Computed values

Task: estimate the mBEEF result for the neutral Pt vacancy (site 3 of 4) in HfPt9Sn2 [#123] (24 atoms/cell) (remark: doubtful: the average over energy may be far from the value at the Fermi level itself, and can even change the other way).
Answer: N(E) within ~0.4 eV of E_F 0.345 states/eV per atom

Q: What does r2SCAN give for TaNbAu4 [#65]?
A: The average volume per atom is 17 Å3/atom.

Q: What does HSE06 give for CoIn6 [P4/mmm]?
A: The N(E) within ~0.4 eV of E_F is 0.503 states/eV per atom.

Task: estimate the PBEsol result for S incorporated on the O sublattice (next to 2 H and 1 Se) in CaH4SeO6 [#15] (site fraction 1/12).
Answer: substitution energy E_sub 2.3 eV

Task: estimate the rev-vdW-DF2 result for Zn incorporated on the Cu sublattice (site 2 of 2) in Cu3SbTe4 [#121] (site fraction 1/12).
Answer: N(E) within ~0.4 eV of E_F 0.408 states/eV per atom

Q: What does r2SCAN+SOC give for a (10-11) slab of Au6Cu7 [#166] (12.6 Å thick layer)?
A: The work function Φ is 4.7 eV.

Task: estimate the RPA@r2SCAN result for Ba2Sr2SiGe [P-4m2].
Answer: enthalpy of mixing ΔH_mix from the F-43m end members BaSrSi and BaSrGe -1.073 meV per atom

Task: estimate the PBEsol result for CsK2Br3 [Immm].
Answer: average volume per atom 39 Å3/atom

Q: What does GFN1-xTB (tight binding) give for a neutral Ge vacancy in GeSi5 [P63mc] (48-atom cell) (remark: doubtful: the cells may differ in a second way, such as a distortion that only some of them made, so their differences needn't come from the stated change)?
A: The calculated E_gap (HOMO-LUMO) is 0.000 eV.

Q: What does PET-OMat-S+D3(BJ) (machine-learned potential) give for the neutral H vacancy (site 3 of 3) in LiH3NI [#4] (24-atom host supercell, chemical potentials taken from the elemental phases)?
A: The formation enthalpy is 2.7 eV.

Q: What does r2SCAN give for a neutral Al-on-P antisite in Zr6Al2P [#157] (54-atom host supercell, chemical potentials taken from the elemental phases)?
A: The formation enthalpy is 3.4 eV.

Task: estimate the r2SCAN result for a (001) thin film of Ti3SiC (~12 Å thick, indexed on the ordered crystal's axes, outermost Ti replaced by Hf).
Answer: N(E) within ~0.2 eV of E_F 0.686 states/eV per atom

Task: estimate the r2SCAN result for Na incorporated on the Li sublattice in LiSr3NbO6 [#167] (site fraction 1/4).
Answer: substitution energy E_sub 0.4 eV

Q: What does LDA give for Rh incorporated on the Nb sublattice in KNbO3 (potassium niobate) [#6] (site fraction 1/6)?
A: The total magnetic moment per cell is 2 Bohr magnetons and the max. atomic spin moment m_s is 0.892 Bohr magnetons.

Q: What does vdW-DF3-opt1 give for RhPtGe2 [#31]?
A: The N(E) within ~0.4 eV of E_F is 0.252 states/eV per atom.

Q: What does B3LYP give for Te substituting for Sc in YScO3 [Pnma] (1 in 8)?
A: The total magnetic moment per cell is 1 Bohr magnetons.